crystal & system & functional & remark & potential energy over the perfect crystal's (at the trajectory's highest frame) [eV] \\
\hline
Si$_{2}$N$_{2}$O & Si PKA, sinoite structure (c < b < a), 3 N and 1 O neighbours, 200-atom cell, 0 K, knock-on about 3° from [$\bar{1}$00], 15° from a bonded-neighbour direction, line of flight 0.2 Å from the Si atom 3.1 Å ahead, one 27.1 eV recoil event & RPBE on r2SCAN geometries & not checked against measurements & 20.23 \\